silicon dangling bond backed by two Si and one O near the interface of SiO₂ on Si₀.₇₅Ge₀.₂₅(001) biaxially strained to Si, 0.8 Å into the Si0.75Ge0.25 from interface 2
functional: HSE
remark: one site in one model; one charge is only metastable; this method failed its lab check on Si and SiC
transition level above valence band of Si0.75Ge0.25 (0/-1): 1.05 eV
transition level below conduction band of Si0.75Ge0.25 (0/-1): -0.14 eV
transition level above valence band of amorphous SiO2 (0/-1): 5.44 eV
transition level below conduction band of amorphous SiO2 (0/-1): 2.03 eV